{"compound": "fcc Cu(111) with a thin Si3N4 capping layer generated by melt-quench", "system": "layer of 47 atoms per nm², mean of 2 samples, 89 Å² surface cell", "method": "LAK + Boltzmann transport", "remark": "the same calculation in r2SCAN missed its lab check; a learned potential made the layer", "1 − p, with p the Fuchs specularity parameter (0 for specular reflection)": 0.908, "excess resistivity × film thickness per surface, thick-film limit [μΩ cm nm]": 10.67}
{"compound": "NiAl(110) (CsCl structure) capped with a thin layer of melt-quenched Ru", "system": "layer of 34 atoms per nm², mean of 2 samples, 93 Å² surface cell", "method": "r²SCAN + Boltzmann transport", "remark": "this method missed its lab check on pure metals; a learned potential made the layer; so thin a layer can crystallize, which makes the result depend on the cell; the samples are probably one ordered structure", "1 − p, with p the Fuchs specularity parameter (0 for specular reflection)": 0.544, "excess resistivity × film thickness per surface, thick-film limit, mean over current directions [μΩ cm nm]": 7.53, "surface-scattering contribution to the resistivity–thickness product per surface, thick-film limit, current along [001] [μΩ cm nm]": 4.51, "surface-scattering contribution to the resistivity–thickness product per surface, thick-film limit, current along [1-10] [μΩ cm nm]": 10.58}
{"compound": "hcp-Ru(0001) slab with one Ti atom adsorbed per supercell", "system": "101 Å² surface cell", "method": "LAK + Boltzmann transport", "remark": "the same calculation in r2SCAN missed its lab check", "1 − p, with p the Fuchs specularity parameter (0 for specular reflection)": 0.438, "excess resistivity × film thickness per surface, thick-film limit [μΩ cm nm]": 3.14, "diffuse-scattering cross-section of a single defect [Å²]": 40.8, "added resistivity × thickness versus the clean surface, scaled to one defect per nm² [μΩ cm nm]": 2.93}
{"compound": "IrAl(110) (CsCl structure) capped with a thin layer of melt-quenched Ta", "system": "layer of 26 atoms per nm², mean of 2 samples, 101 Å² surface cell", "method": "PBEsol + Boltzmann transport", "remark": "the same calculation in r2SCAN missed its lab check on pure metals; a learned potential made the layer; so thin a layer can crystallize, which makes the result depend on the cell; a wider cell would probably scatter more", "1 − p, with p the Fuchs specularity parameter (0 for specular reflection)": 0.458, "excess resistivity × film thickness per surface, thick-film limit, mean over current directions [μΩ cm nm]": 18.70, "surface-scattering contribution to the resistivity–thickness product per surface, thick-film limit, current along [001] [μΩ cm nm]": 15.82, "surface-scattering contribution to the resistivity–thickness product per surface, thick-film limit, current along [1-10] [μΩ cm nm]": 21.47}
{"compound": "fcc Al(111) roughened by 0.75 monolayer of its own atoms on random lattice sites", "system": "mean of 2 samples, 111 Å² surface cell", "method": "PBEsol + Boltzmann transport", "remark": "the same calculation in r2SCAN missed its lab check", "1 − p, with p the Fuchs specularity parameter (0 for specular reflection)": 0.878, "excess resistivity × film thickness per surface, thick-film limit [μΩ cm nm]": 7.84}
{"compound": "D019 Al3Y(0001) with one adsorbed C atom per cell", "system": "137 Å² surface cell", "method": "LAK + Boltzmann transport", "remark": "the same calculation in r2SCAN missed its lab check on pure metals; includes a change of the whole surface's reconstruction", "1 − p, with p the Fuchs specularity parameter (0 for specular reflection)": 0.702, "excess resistivity × film thickness per surface, thick-film limit [μΩ cm nm]": 40.26, "diffuse-scattering cross-section of a single defect [Å²]": 52.9, "added resistivity × thickness versus the clean surface, scaled to one defect per nm² [μΩ cm nm]": 30.36}
{"compound": "MnP-type PtSi(010) carrying a lone O adsorbate in every surface cell", "system": "134 Å² surface cell", "method": "PBEsol + Boltzmann transport", "remark": "the same calculation in r2SCAN missed its lab check on pure metals", "1 − p, with p the Fuchs specularity parameter (0 for specular reflection)": 0.686, "excess resistivity × film thickness per surface, thick-film limit, mean over current directions [μΩ cm nm]": 20.52, "surface-scattering contribution to the resistivity–thickness product per surface, thick-film limit, current along [100] [μΩ cm nm]": 20.85, "surface-scattering contribution to the resistivity–thickness product per surface, thick-film limit, current along [001] [μΩ cm nm]": 20.22, "diffuse-scattering cross-section of a single defect [Å²]": 52.5, "added resistivity × thickness versus the clean surface, scaled to one defect per nm² [μΩ cm nm]": 15.71}
{"compound": "Al/Cu-terminated C2/m CuAl(100) with a flat, clean surface", "system": "primitive surface cell, cell with β = 125°", "method": "LAK + Boltzmann transport", "remark": "the same calculation in r2SCAN missed its lab check on pure metals", "1 − p, with p the Fuchs specularity parameter (0 for specular reflection)": 0.282, "excess resistivity × film thickness per surface, thick-film limit, mean over current directions [μΩ cm nm]": 5.78, "surface-scattering contribution to the resistivity–thickness product per surface, thick-film limit, current along [010] [μΩ cm nm]": 4.41, "surface-scattering contribution to the resistivity–thickness product per surface, thick-film limit, current along [001] [μΩ cm nm]": 7.14, "1 - p, unrelaxed (0 for a specular surface)": 0.249, "thickness-normalised excess resistivity Δρ·d for one surface of a thick film, 100% diffuse scattering [μΩ cm nm]": 20.48}